DFT results

Formula, Symmetry, Theory, Remark, E_form [eV/atom]
YFeTe3, "Pm-3m, cubic", LDA, doubtful, -0.2
Sr2ZrSnO6, "P4mm, tetragonal", PBEsol, -, -2.8
ordered PtPdGe0.5Si1.5, "Pm, monoclinic", r²SCAN+rVV10, doubtful: it includes the strain energy of another functional's geometry, -0.6
ordered Mg0.25Hg0.25Zn0.5O, "Cm, monoclinic", LDA, doubtful: it includes the strain energy of another functional's geometry, -1.6
ZrSiC2, "P63mc, hexagonal", PBEsol, doubtful: it includes the strain energy of another functional's geometry, 0.0
Pb2Si2CGe3, "Cmm2, orthorhombic", PBEsol, doubtful: it includes the strain energy of another functional's geometry, 0.5
Ba2CrSi2O8, "P4bm, tetragonal", PBE, -, -2.7
IrCoAl2, P21, PBEsol, -, -0.6
ordered Sn0.5Si0.5O2, "F222, orthorhombic", SevenNet-0+D3(BJ) (machine-learned potential), -, -2.1
ordered NiSe0.5S0.5, "P-6m2, hexagonal", PBEsol, -, -0.3
ordered In0.5Ga0.5Te, "I222, orthorhombic", PET-MAD-S 1.6 (machine-learned potential), -, -0.3
ordered Na0.5Li0.5S, "P3m1, trigonal", MACE-MPA-0+D3(BJ) (machine-learned potential), -, -1.0
AgCoCuBi, "P3m1, trigonal", PBEsol, -, 0.6
FeGe3SeSTe2, "Pm, monoclinic", PET-OMat-S (machine-learned potential), not the ground state, 0.0
ordered PbS0.5Se0.25Te0.25, "P2/m, monoclinic", PBE, -, -0.5
YSc5N6, C2/m, rev-vdW-DF2, doubtful: it includes the strain energy of another functional's geometry, -2.1
In6As5Sb, "Cm, monoclinic", PET-OMat-S (machine-learned potential), -, -0.2
SnCdO2, P4mm, vdW-DF-C09, -, -1.2
PtOTe, "P3m1, trigonal", rev-vdW-DF2, -, -0.3
sodium lanthanum titanate, "Amm2, orthorhombic", PBE, doubtful: it includes the strain energy of another functional's geometry, -3.0
Ta3AlC2 MAX phase, -, rSCAN, doubtful: it includes the strain energy of another functional's geometry, -0.7
Zn3As2O8, "C2/c, monoclinic", PBEsol, doubtful: it includes the strain energy of another functional's geometry, -1.4
B4P3N, "P-43m, cubic", r2SCAN, -, -0.3
ScAlSi2O7, C2, SevenNet-l3i5 (machine-learned potential), -, -3.0